Simulation summary

At the PBEsol level, Na2MnSiSe4 (P-4) (-0.5% biaxial strain in the (100) plane) shows a magnetic moment per atom of 0.00 Bohr magnetons per atom.

At the HSE03 level, Fe2Mn (C2/m) (+3% uniaxial strain along [010], other dimensions held) shows a DOS near E_F (about ±0.4 eV) of 0.470 states/eV per atom and a largest single-site spin moment (m_max) of 3.482 μB.

According to SevenNet-l3i5 (machine-learned potential), UCuGa (P-62m) (remark: doubtful: it relaxed to a cell whose proportions differ from the given one's by over 8%) has a heat of formation of -0.04 eV atom⁻¹.

According to LDA, hexagonal close-packed Ar (pressure: 2 GPa) has a harmonic mean of the directional hole effective masses of 1.605 m_e.

At the PBEsol level, Hg₂RhAl₃ (R-3m) (pressure: 10 GPa) shows a DOS near E_F (about ±0.2 eV) of 0.271 states/eV per atom, a G_VRH of 47.57 GPa, an isotropic Young's modulus in the Voigt–Reuss–Hill (VRH) scheme of 129.0 GPa, an elastic tensor component C11 of 187.3 GPa, an elastic tensor component C12 of 113.9 GPa and an elastic tensor component C13 of 111.8 GPa.

At the HSE06 level, CsSrBi (P4/nmm) (pressure: 3 GPa) shows an elastic tensor component C33 of 40.18 GPa, an elastic tensor component C44 of 1.89 GPa and an isotropic Poisson ratio (VRH) of 0.393.

At the HSE06 level, Sc₄AlSiNO₈ (P2₁/c) shows a volume per atom of 11.5 Å³ per atom.

At the OFR2 level, ScAuSn (P-6m2) shows a DOS near E_F (about ±0.2 eV) of 0.483 states/eV per atom, an average Fermi velocity of 5.197 10⁵ m/s and a ΔE relative to P-62m of 9.02 meV per atom.

According to HSE06, Np2Te5 (P42/nmc) (+1.5% uniaxial strain along [110], other dimensions held) has a calculated band-gap energy of 0.00 eV.

According to MN12-SX, LaAuO2 (Pnnm) (+0.5% biaxial strain in the (010) plane) has a calculated direct band gap of 3.487 eV.

At the PBEsol level, Ge₄SSeTe₂ (I-42m) shows a mass density of 4.813 g cm⁻³, a mean nearest-neighbour distance of 2.619 angstrom, a unit cell dimension a of 5.481 angstrom, a length of lattice vector c of 15.09 angstrom and a Ge-site bond length averaged over the 4 nearest neighbours of 2.707 angstrom.

At the PBEsol level, YIrSi₃ (I4mm) shows a unit cell dimension a of 4.156 angstrom, a length of lattice vector c of 9.749 angstrom, a mass density of 7.208 g cm⁻³ and a mean nearest-neighbour distance of 2.477 angstrom.

At the PET-OMat-S (machine-learned potential) level, PdCu₂Si (Amm2) shows a lowest ω_opt(Γ) (< 0 if imaginary) of 81.87 cm^-1.

At the rigid-ion Morse (force field) level, Ca₂Ti₂SnO₈ (C2/m) (under uniaxial strain of -3% in the [001] direction) shows an E(ε) − E(0) of 7.821 meV per atom and a stress along the uniaxial loading direction (positive for tension) of -6.298 GPa.

At the SevenNet-l3i5+D3(BJ) (machine-learned potential) level, ZnAl₂GeO₆ (P-3m1) (fixed ZnGa₂GeO₆ cell) shows a G_VRH of 43.70 GPa, an isotropic Young's modulus in the Voigt–Reuss–Hill (VRH) scheme of 107.4 GPa, an elastic tensor component C11 of 246.1 GPa, an elastic tensor component C12 of 99.76 GPa, an elastic tensor component C13 of 19.54 GPa and an elastic tensor component C33 of 45.03 GPa.

According to MS-PBEl, Co2Cu4Al9 (P-3m1) has a calculated band-gap energy of 0.00 eV.

At the PBEsol level, BaCa2Cd (Cmcm) shows a bulk modulus B of 19 GPa.

According to PBEsol, Ti₂TaCo (I4/mmm) has a mass density of 9.389 g cm⁻³, a mean nearest-neighbour distance of 2.638 angstrom, a unit cell dimension a of 4.262 angstrom, a length of lattice vector c of 13.07 angstrom and a Co-site bond length averaged over the 8 nearest neighbours of 2.594 angstrom.

According to PBEsol+DMFT, Zr₂IrRh₃ (R-3m) has a calculated band-gap energy of 0.00 eV.

According to CHGNet 0.3.0 (machine-learned potential), Zr₅Te₄ (I4/m) (-4.5% biaxial strain parallel to (001)) has an E(ε) − E(0) of 20.42 meV per atom and an average in-plane stress (σ_xx + σ_yy)/2 (tensile > 0) of -2.625 GPa.

At the HSE06+D3 level, C₆H₁₇PN₂O₅ (P-1) shows a calculated band-gap energy of 6.48 eV.

At the r2SCAN+D3(BJ) level, NaHTe (P4/nmm) shows a harmonic mean of the directional hole effective masses of 0.846 m_e and a median optical transition energy of 5.936 eV.

According to LDA, C11b Cr2Al (I4/mmm) has a DOS near E_F (about ±0.2 eV) of 0.874 states/eV per atom and an average Fermi velocity of 2.695 10⁵ m/s.

According to PBEsol, Bi₂MnAlO₆ (P4/mmm) has a magnetic moment per atom of 0.30 Bohr magnetons per atom.